Task: estimate the optB88-vdW//rev-vdW-DF2 result for a NbBr5 adsorbate on Si-terminated NbSi2(10-12) bearing 9.8 H atoms nm⁻² (slab cell with a surface area of 1.53 nm²) (remark: the same calculation in rev-vdW-DF2 missed its lab check on clean surfaces; the surface itself rearranges; the layer rearranges into a higher form than its reference, and a lower one may exist; it may split as it lands; an adsorbed state may be short-lived).
Answer: change in adsorbate binding energy from the clean surface (positive = weakened, negative = strengthened) 1.36 eV

Task: estimate the DD-r²SCAN result for the N-Zn pair (N_O–Zn_Ga) in indium gallium zinc oxide in P2/m (with an ordered cation distribution, O site with local environment 2 Ga + 2 Zn, mean neighbour distance 1.99 Å, net spin moment 2 μB when the charge is +2 and 1 μB when it is +1, in a metastable geometry when it is +2) (remark: one charge is never the lowest (negative U); such values missed their lab check).
Answer: E(q = +2, R_eq of q = +1) − E(q = +2, R_eq of q = +2) 1.36 eV, Huang–Rhys factor S for relaxation in charge state +2 from the geometry of charge state +1 51, effective phonon energy ħΩ in charge state +2, along the +2/+1 configuration coordinate 23 meV, E(q = +1, R_eq of q = +2) − E(q = +1, R_eq of q = +1) 1.52 eV, Huang–Rhys factor S for relaxation in charge state +1 from the geometry of charge state +2 56 and effective phonon energy ħΩ in charge state +1, along the +2/+1 configuration coordinate 24 meV

Q: What does ωB97X-D3(BJ) give for the gas-phase protonolysis MoO2Cl2 + CH3C(O)OH → MoO2(CH3C(O)O)Cl + HCl?
A: The new Mo–O bond length in the first product is 2.13 Å, the MBO of the newly formed Mo–O bond in product 1 is 1.01, the partial atomic charge (Hirshfeld) on Mo in product 1 is 0.93 e, the length of the newly formed H–Cl bond in the second product is 1.28 Å and the H–Cl Mayer bond order in the second product (new bond) is 0.99.

Task: estimate the PBE0-D3(BJ)//ωB97X-D3(BJ) result for the gas-phase abstraction reaction of Nb(CH3)3Cl2 with NH2 to give Nb(CH2)(CH3)2Cl2 and NH3 (remark: the same calculation in ωB97M-V missed its lab check on transition metals' reaction enthalpies; a species has a lower, rearranged form).
Answer: heat of reaction ΔH at 298 K -43.8 kJ mol⁻¹

Q: What does collision-limit rate theory on ωB97M-V//ωB97X-D3(BJ) give for the protonolysis reaction MoO(NH2)3Cl(g) + NH3(g) → MoO(NH2)4(g) + HCl(g) (remark: this method missed its lab check on rates; no saddle was found, and the real rate may be far lower)?
A: The log10 of an upper bound on the fraction of collisions that lead to reaction at 100 °C in the high-pressure limit is -14.4, the log10 of an upper bound on the fraction of collisions that lead to reaction at 200 °C in the high-pressure limit is -11.4, the log10 of an upper bound on the fraction of collisions that lead to reaction at 300 °C in the high-pressure limit is -9.4 and the log10 of an upper bound on the fraction of collisions that lead to reaction at 400 °C in the high-pressure limit is -8.0.

Task: estimate the r²SCAN+rVV10 result for the etch step CH3Cl(g) → CH3 (on 2 Ni) + Cl (on 4 Ni) (CH3Cl breaking its C-Cl bond) on bare Ni(100) (0.96 nm² cell) (remark: not checked against measurements).
Answer: reaction barrier with respect to the adsorbed reactant 0.43 eV, E_TS − E_separated reactants -0.40 eV, reverse reaction barrier 2.38 eV and overall activation energy, taken as the largest climb from any state to a later one 0.43 eV

Task: estimate the rev-vdW-DF2//r²SCAN+rVV10 result for the reaction Zr* + F* + HNMe2(g) → Zr(NMe2)* + HF(g) at a top Zr atom (originally bonded to 6 F; already out on the surface, 6.4 Å from its lattice site) on fluorinated monoclinic ZrO2(-111), with 18.0 F per nm² (in a rebuilt form of the surface, 1.33 nm² cell) (remark: not checked against measurements; includes a rearrangement of the surface; the surface has many rebuilt forms, and lower ones may exist; the surface is metastable, as it has a lower form).
Answer: energy of reaction for ligand uptake 0.82 eV

Task: estimate the RPBE//rev-vdW-DF2 result for decomposition of Si3H8* to SiH3SiH2SiH2* + H* on Ru/Si-terminated RuSi(110) in the CsCl structure type, preloaded with 12.3 F/nm² (slab cell with a surface area of 0.97 nm²) (remark: the surface itself rearranges; the layer rearranges into a lower form than its reference; an adsorbed state may be short-lived; it may split as it lands; the layer has a lower arrangement that the search missed; counts from the reactant's rearranged layer; may include a further rebuilding of the surface; the reactant is unbound in this method, so this means little; the top lies below the separated reactants or products).
Answer: reaction barrier measured from the adsorbed reactant 0.45 eV

Task: estimate the PBEsol result for the band of the symmetric C-H stretch of CH3 bonded to N (2 modes per cell) at the reacting site after the step SiMe3(NMe2) → SiMe3* + NMe2* on adsorbate-free Cu(110) (1.1 nm² per periodic cell) (remark: the product may have lower forms).
Answer: bond length averaged over the stretching bonds 1.110 Å

Task: estimate the r²SCAN+rVV10//rev-vdW-DF2 result for Ru(dmbd)(CO)3 adsorbed on Ru(10-15) precovered with 5.9 NH per nm² (1.69 nm² cell, dmbd: 2,3-dimethylbutadiene) (remark: the same calculation in rev-vdW-DF2 missed its lab check on clean surfaces; the layer rearranges into a higher form than its reference, and a lower one may exist; an adsorbed state may be short-lived; it may split as it lands; the search may have missed a lower arrangement of the layer).
Answer: change in adsorbate binding energy from the clean surface (positive = weakened, negative = strengthened) 2.04 eV

Q: What does HSE06 give for an O vacancy near the interface of HfSiO4 on Si(001) (5.6 Å into the amorphous HfSiO4 from interface 1, the upper (001) face of Si against HfSiO4, at a site bonded to 1 Hf + 1 Si) (remark: one site in one model; one charge is only metastable; not converged with the cell's size; a lower structure may be missing; this method missed its lab check; includes rebonding)?
A: The ΔQ between the relaxed geometries of charge states +2 and 0 is 22.3 amu^½ Å.

Task: estimate the HISS result for vanadium (V, which isn't a vacancy) on Al's site in α-Al2O3 in R-3c (net spin 2 μB at charge 0 and 3 μB at charge -1) (remark: such values missed their lab check).
Answer: vertical emission energy for radiative electron capture at charge state 0 2.65 eV, E_abs for electron photoemission to the conduction band from q = -1 (vertical) 5.12 eV, vertical transition energy for radiative hole capture, initial charge state -1 4.33 eV and E_opt (vertical), hole photoionization to the valence band from charge 0 6.79 eV